When a single Pb adatom on TiN(111), with a full layer of NH in the places of the next N is calculated with r2SCAN+rVV10 (remark: an idealized termination), the closest N separation at the energetically most favourable adsorption site is 2.27 Å, the zad − z_top(clean) at the lowest-energy site is 0.63 Å, the atoms-in-molecules (AIM) charge at the lowest-energy site is 1.05 e and the abs(ms) of the adatom from Hirshfeld partitioning, lowest-energy adsorption site is 0.00 μB.